When ZrGe5As8 in I-4, No. 82 is calculated with PET-MAD-S 1.6 (machine-learned potential), the cell volume per atom is 23 Å³ per atom.

We ran DFT (PBEsol) on Ca2PdAu3Al2 intermetallic in P3m1, No. 156 and found that its cell volume per atom is 20 Å³ per atom.

When Ti2Pd3NiGe3 in Amm2 (-0.75% biaxial strain in the (001) plane) is calculated with DFT (r2SCAN), the cell volume per atom is 15 Å³ per atom.

When URuGa5 intermetallic in P4/mmm, No. 123 is calculated with DFT (PBEsol), the cell volume per atom is 18 Å³ per atom.